According to rev-vdW-DF2, a supported Ir_6 cluster on a single layer of MoS2 (lowest total energy among the structures sampled, no cluster-surface reaction) (remark: the same calculation in r2SCAN+rVV10 missed its lab check; rests on an intact structure that is metastable against reacting with the surface) has a binding energy relative to separate adsorbed clusters of 4 and 2 atoms (positive if bound) of 3.46 eV and a binding energy relative to separate adsorbed clusters of 3 and 3 atoms (positive if bound) of 3.87 eV.